- B4PAs2Sb (space group R3m), +0.5% biaxial strain in the (11-20) plane: DFT-r2SCAN energy relative to the unstrained structure 0.770 meV atom⁻¹, average in-plane normal stress (+ tensile, − compressive) 1.714 GPa
- cubic VAu<sub>3</sub>Se<sub>4</sub> (space group P-43m, No. 215), (110) biaxial strain, ε = -0.75%: DFT-r2SCAN energy relative to the unstrained structure 0.528 meV atom⁻¹, average in-plane normal stress (+ tensile, − compressive) -0.411 GPa
- tetragonal In<sub>2</sub>Pt<sub>2</sub>CdMg (space group P-4m2, No. 115), (001) biaxial strain, ε = -1%: PET-OMAD-S (machine-learned potential) energy relative to the unstrained structure 1.230 meV atom⁻¹, average in-plane normal stress (+ tensile, − compressive) -0.927 GPa
- orthorhombic ordered Sn<sub>0.125</sub>Ge<sub>0.25</sub>Si<sub>0.625</sub> (space group Pmm2, No. 25), (100) biaxial strain, ε = -1.2%: OFR2 energy relative to the unstrained structure 3.924 meV atom⁻¹, average in-plane normal stress (+ tensile, − compressive) -2.341 GPa
- trigonal Ta<sub>2</sub>SrBa<sub>3</sub>O<sub>9</sub> (space group P-3m1, No. 164), (10-10) biaxial strain, ε = -1.2%: TM energy relative to the unstrained structure 2.875 meV atom⁻¹, average in-plane normal stress (+ tensile, − compressive) -2.269 GPa
- rhombohedral Be<sub>2</sub>KBO<sub>3</sub>F<sub>2</sub> (space group R32, No. 155), (10-10) biaxial strain, ε = -0.75%: DFT-PBEsol energy relative to the unstrained structure 0.548 meV atom⁻¹, average in-plane normal stress (+ tensile, − compressive) -0.980 GPa
- cubic boron monoarsenide, [110]–[001] shear strain: +5.4%: DFT-PBEsol energy relative to the unstrained structure 18.46 meV atom⁻¹, shear stress 8.028 GPa
- Ba4SeTe3 (space group Pmmm), -1.6% biaxial strain in the (001) plane: DFT-r2SCAN energy relative to the unstrained structure 4.373 meV atom⁻¹, average in-plane normal stress (+ tensile, − compressive) -1.054 GPa
- ZnTeO4 (space group P2/c), +3.6% biaxial strain in the (010) plane: MACE-MPA-0 (machine-learned potential) energy relative to the unstrained structure 20.50 meV atom⁻¹, average in-plane normal stress (+ tensile, − compressive) 7.463 GPa
- GeSi3 (space group P-6m2), -1% biaxial strain in the (0001) plane: DFT (LDA) energy relative to the unstrained structure 2.891 meV atom⁻¹, average in-plane normal stress (+ tensile, − compressive) -2.304 GPa
- Cd4SnGeO8 (space group C2/m), +1.5% biaxial strain in the (010) plane: DFT-r2SCAN energy relative to the unstrained structure 3.838 meV atom⁻¹, average in-plane normal stress (+ tensile, − compressive) 3.092 GPa
- orthorhombic ZrSi<sub>2</sub>C<sub>3</sub> (space group Imm2, No. 44), under uniaxial strain of -3% in the [010] direction: vdW-DF energy relative to the unstrained structure 7.737 meV atom⁻¹, axial stress under uniaxial loading (tensile positive) -6.513 GPa
- orthorhombic ordered Rb<sub>0.5</sub>Li<sub>0.5</sub>Br (space group Immm, No. 71), uniaxially strained by +1.5% along [100], zero transverse strain: vdW-DF2 energy relative to the unstrained structure 0.565 meV atom⁻¹, axial stress under uniaxial loading (tensile positive) 0.427 GPa
- Pb3SnSeTe3 (space group P4/mmm), +3% biaxial strain in the (001) plane, other dimensions held: DFT-PBEsol energy relative to the unstrained structure 22.02 meV atom⁻¹, average in-plane normal stress (+ tensile, − compressive) 3.403 GPa
- orthorhombic ordered Sn<sub>0.5</sub>Ge<sub>0.5</sub>O<sub>2</sub> (space group Cmmm, No. 65), (001) biaxial strain, ε = +1.5%: rigid-ion Morse (force field) energy relative to the unstrained structure 6.823 meV atom⁻¹, average in-plane normal stress (+ tensile, − compressive) 6.687 GPa
- orthorhombic Pd<sub>3</sub>Na<sub>2</sub>O<sub>4</sub> (space group Immm, No. 71), uniaxially strained by +2% along [001], zero transverse strain: DFT-PBEsol energy relative to the unstrained structure 1.668 meV atom⁻¹, axial stress under uniaxial loading (tensile positive) 2.129 GPa
- monoclinic NiP2 (space group C2/c), +3% biaxial strain in the (010) plane: PET-OMat-S (machine-learned potential) energy relative to the unstrained structure 19.10 meV atom⁻¹, average in-plane normal stress (+ tensile, − compressive) 6.491 GPa
- NaCl-type magnesium selenide, under uniaxial strain of -3% in the [111] direction: DFT-r2SCAN energy relative to the unstrained structure 6.805 meV atom⁻¹, axial stress under uniaxial loading (tensile positive) -3.522 GPa
- zircon-type lanthanum orthovanadate, under uniaxial strain of +3% in the [001] direction: PET-OMAD-S+D3(BJ) (machine-learned potential) energy relative to the unstrained structure 8.129 meV atom⁻¹, axial stress under uniaxial loading (tensile positive) 5.372 GPa
- CdZnSSe (space group P3m1), -0.8% biaxial strain in the (0001) plane: PET-MAD-S 1.6 (machine-learned potential) energy relative to the unstrained structure 1.011 meV atom⁻¹, average in-plane normal stress (+ tensile, − compressive) -0.847 GPa
- monoclinic In<sub>2</sub>AuAgZr<sub>8</sub> (space group C2/m, No. 12), (001) biaxial strain, ε = +3%: OFR2 (remark: doubtful) energy relative to the unstrained structure 11.09 meV atom⁻¹
- rhombohedral Fe<sub>3</sub>Cd<sub>2</sub>Si (space group R-3m, No. 166), +2.4% equibiaxial strain in (0001), other strain components zero: SevenNet-0 (machine-learned potential) energy relative to the unstrained structure 11.44 meV atom⁻¹, average in-plane normal stress (+ tensile, − compressive) 4.946 GPa
- monoclinic ZrIn<sub>2</sub>F<sub>6</sub> (space group C2/m, No. 12), under uniaxial strain of -1% in the [100] direction: r2SCAN+SOC energy relative to the unstrained structure 0.268 meV atom⁻¹, axial stress under uniaxial loading (tensile positive) -0.428 GPa
- orthorhombic zinc metatitanate (ZnTiO<sub>3</sub>) (space group Cmc2<sub>1</sub>, No. 36), under uniaxial strain of +1.5% in the [010] direction: optB86b-vdW energy relative to the unstrained structure 1.052 meV atom⁻¹, axial stress under uniaxial loading (tensile positive) 2.332 GPa